Computed values

crystal  space group  method  mean Cu-site bond distance (CN = 2) [Å]
CuBa2Fe2N3  No. 15  HSE06  1.888
C2H6Cu  No. 14  r²SCAN+D3(BJ)  2.016
Ca2RuCu3O6  No. 12  r2SCAN  1.810